enol acetylacetone adsorbed on clean Ru(101̄0), molecularly adsorbed at 1.09 per nm²; vdW-DF2; shortest bond from adsorbate O to surface Ru 2.12 Å